Simulation summary

We ran r²SCAN+rVV10 with HSE06 band edges on a bromine self-interstitial in RbAuBr₄ (rubidium tetrabromoaurate) (space group P2₁/c) and found that its transition level ε(+/0) measured from the VBM is 1.10 eV, its transition level ε(+/0) measured down from the CBM is 1.34 eV, its transition level ε(0/−) measured from the VBM is 1.76 eV and its transition level ε(0/−) measured down from the CBM is 0.67 eV.
When F vacancy in YSeF (space group P21/m) (site 2e at 0.91 0.25 0.69) is calculated with HSE06, the transition level ε(+/0) measured from the VBM is 2.98 eV and the transition level ε(+/0) measured down from the CBM is 0.07 eV.
We ran HSE06 on germanium incorporated on the aluminum sublattice in wurtzite aluminum nitride (space group P6₃mc) and found that its transition level ε(+/−) measured from the VBM is 4.77 eV and its transition level ε(+/−) measured down from the CBM is 0.83 eV.
When an oxygen vacancy in SrHg₂O₂Cl₂ (space group P2₁/c) (site multiplicity 4, Wyckoff letter e, coordinates 0.15 0.68 0.73) is calculated with DD-RSH-CAM (remark: further charges may be stable), the transition level ε(2+/0) measured from the VBM is 2.31 eV and the transition level ε(2+/0) measured down from the CBM is 1.96 eV.
We ran r²SCAN with HSE06 band edges on Li on Mg's site in CsMgH3 (space group R-3m) (site 6c at 0 0 0.38) and found that its transition level ε(+/−) measured from the VBM is 2.02 eV and its transition level ε(+/−) measured down from the CBM is 1.65 eV.
When C on O's site in La3BO3N2 (space group Pnma) (site 4c at 0.4 0.25 0.42) is calculated with DD-RSH-CAM, the transition level ε(2+/+) measured from the VBM is 1.18 eV, the transition level ε(2+/+) measured down from the CBM is 1.51 eV, the transition level ε(+/0) measured from the VBM is 1.87 eV, the transition level ε(+/0) measured down from the CBM is 0.82 eV, the transition level ε(0/−) measured from the VBM is 1.90 eV and the transition level ε(0/−) measured down from the CBM is 0.79 eV.
We ran r²SCAN+rVV10 with HSE06 band edges on Br vacancy in C28H20Br2HgN8O2 (space group P-1) (remark: further charges may be stable) and found that its transition level ε(+/−) measured from the VBM is 1.26 eV and its transition level ε(+/−) measured down from the CBM is 1.24 eV.
We ran HSE06 on silicon incorporated on the aluminum sublattice in ZnAl₁₀O₁₆ (space group R3m) (site 3a: 0 0 0.31) (remark: further charges may be stable) and found that its transition level ε(+/0) measured from the VBM is 6.33 eV and its transition level ε(+/0) measured down from the CBM is 0.08 eV.
When a sulfur vacancy in Cd₂SeS (space group P3m1) is calculated with DD-RSH-CAM (remark: further charges may be stable), the transition level ε(2+/0) measured from the VBM is 1.44 eV and the transition level ε(2+/0) measured down from the CBM is 0.81 eV.
We ran HSE06 on interstitial H in ScO2 (space group C2/m) and found that its transition level ε(+/−) measured from the VBM is 3.46 eV and its transition level ε(+/−) measured down from the CBM is 1.86 eV.
When an interstitial hydrogen atom in As₂Se₃ (arsenic triselenide) (space group P1̄) is calculated with r²SCAN+rVV10 with HSE06 band edges, the transition level ε(+/−) measured from the VBM is 0.95 eV and the transition level ε(+/−) measured down from the CBM is 0.95 eV.
We ran HSE06 on N on O's site in Y3InO6 (space group R-3) (site 18f at 0.03 0.21 0.4) and found that its transition level ε(2+/0) measured from the VBM is 1.54 eV, its transition level ε(2+/0) measured down from the CBM is 3.67 eV, its transition level ε(0/−) measured from the VBM is 2.27 eV and its transition level ε(0/−) measured down from the CBM is 2.93 eV.
We ran DD-RSH-CAM on interstitial Cd in HgCdO2 (space group C2/m) (remark: further charges may be stable; The perfect crystal gains by a distortion that a defect or a carrier set off in the larger supercell, so it is probably unstable at 0 K, and these numbers are for the undistorted form) and found that its transition level ε(2+/+) measured from the VBM is 1.90 eV, its transition level ε(2+/+) measured down from the CBM is 0.97 eV, its transition level ε(+/0) measured from the VBM is 2.25 eV and its transition level ε(+/0) measured down from the CBM is 0.62 eV.
We ran HSE06 on lithium incorporated on the yttrium sublattice in cubic yttrium oxide (site 8a: 0 0 0) and found that its transition level ε(3+/2+) measured from the VBM is 0.26 eV, its transition level ε(3+/2+) measured down from the CBM is 5.39 eV, its transition level ε(2+/+) measured from the VBM is 1.16 eV and its transition level ε(2+/+) measured down from the CBM is 4.49 eV.
When chlorine incorporated on the oxygen sublattice in Ba₁₀Bi₇Sb₃O₃₀ (space group P1̄) (2i site at (0.37, 0.57, 0.12)) is calculated with r²SCAN with HSE06 band edges (remark: further charges may be stable), the transition level ε(+/−) measured from the VBM is 0.95 eV and the transition level ε(+/−) measured down from the CBM is 0.50 eV.
We ran HSE06 on lanthanum incorporated on the hafnium sublattice next to carbon incorporated on the oxygen sublattice in monoclinic hafnium oxide (space group P2₁/c) (remark: the host may rearrange around C_O–La_Hf(+5); C_O–La_Hf(+5) may not be converged) and found that its transition level ε(5+/3+) measured from the VBM is 2.21 eV and its transition level ε(5+/3+) measured down from the CBM is 3.48 eV.
We ran HSE06 on Mg on Ti's site in anatase TiO2 (space group I41/amd) and found that its transition level ε(0/2−) measured from the VBM is 1.11 eV and its transition level ε(0/2−) measured down from the CBM is 2.54 eV.
We ran HSE06 on lanthanum incorporated on the strontium sublattice in Sr₂YAlTe₅ (space group Cmc2₁) (site 4a: 0 0.12 0) (remark: further charges may be stable) and found that its transition level ε(+/0) measured from the VBM is 1.73 eV and its transition level ε(+/0) measured down from the CBM is 0.03 eV.
We ran PBE0 on gallium incorporated on the silicon sublattice next to carbon incorporated on the oxygen sublattice in alpha-quartz silica (remark: C_O–Ga_Si can rearrange into a lower defect) and found that its transition level ε(0/−) measured from the VBM is 4.59 eV and its transition level ε(−/2−) measured from the VBM is 6.35 eV.
When antimony incorporated on the tellurium sublattice in LaGaTe₂ (space group P2₁/m) (site multiplicity 2, Wyckoff letter e, coordinates 0.72 0.25 0.93) is calculated with r²SCAN+rVV10 with HSE06 band edges (remark: further charges may be stable), the transition level ε(+/−) measured from the VBM is 0.13 eV and the transition level ε(+/−) measured down from the CBM is 1.39 eV.
We ran DD-RSH-CAM on nitrogen incorporated on the oxygen sublattice in KLi₄NbO₅ (space group P1̄) (2i site at (0.42, 0.71, 0.87)) (remark: further charges may be stable) and found that its transition level ε(0/−) measured from the VBM is 3.32 eV and its transition level ε(0/−) measured down from the CBM is 4.28 eV.
When a sulfur self-interstitial in ZrOS (zirconium oxysulfide) (space group P2₁3) is calculated with DD-RSH-CAM, the transition level ε(2+/0) measured from the VBM is 0.89 eV, the transition level ε(2+/0) measured down from the CBM is 2.95 eV, the transition level ε(0/2−) measured from the VBM is 3.17 eV and the transition level ε(0/2−) measured down from the CBM is 0.67 eV.
When a phosphorus self-interstitial in Ca₃Ga₂P₄ (space group C2/c) is calculated with HSE06 (remark: further charges may be stable), the transition level ε(+/−) measured from the VBM is 0.51 eV and the transition level ε(+/−) measured down from the CBM is 1.18 eV.
When vanadium incorporated on the gallium sublattice in GaAl₃P₄ (space group P4̄3m) is calculated with HSE06, the transition level ε(+/0) measured from the VBM is 0.01 eV, the transition level ε(+/0) measured down from the CBM is 2.30 eV, the transition level ε(0/−) measured from the VBM is 1.91 eV and the transition level ε(0/−) measured down from the CBM is 0.40 eV.